gas-phase silylation reaction Ga(CH3)3 + Si2Cl6 → Ga(SiCl3)(CH3)2 + SiCl3CH3 by ωB97X-D3(BJ) → activation entropy at 298 K and 1 bar relative to the separated reactants on the singlet surface -203.2 J/(mol K), zero-point energy correction to the activation enthalpy from separated reactants (singlet pathway) 8.6 kJ/mol